compound, symmetry, method, result
trigonal ordered SiSe0.5S1.5, P-3m1, PET-OMat-S+D3(BJ) (machine-learned potential), "second-order elastic constant C44 3.83 GPa; max. Γ phonon freq. (computed cell) 549.4 1/cm; E_mix (ref. SiS2 and SiSe2, both P-3m1) 10.37 meV per atom; Hill-averaged Poisson ratio 0.278"
tetragonal BaLa2Cd, P4mm, PET-MAD-S 1.6 (machine-learned potential), second-order elastic constant C44 17.71 GPa; Hill-averaged Poisson ratio 0.276; longitudinal acoustic velocity (polycrystalline average) 2.667 km/s; aggregate shear-wave velocity V_S 1.484 km/s; Debye temperature from elastic constants 147.5 K
hexagonal TiPtSi, P63mc, PET-OMat-S (machine-learned potential), second-order elastic constant C44 66.55 GPa; Hill-averaged Poisson ratio 0.334; longitudinal acoustic velocity (polycrystalline average) 5.033 km/s; aggregate shear-wave velocity V_S 2.510 km/s; Debye temperature from elastic constants 335.5 K
trigonal PbVAsO6, P312, PET-OMat-S (machine-learned potential), second-order elastic constant C44 40.75 GPa; Hill-averaged Poisson ratio 0.303; longitudinal acoustic velocity (polycrystalline average) 5.374 km/s; aggregate shear-wave velocity V_S 2.857 km/s; Debye temperature from elastic constants 400.9 K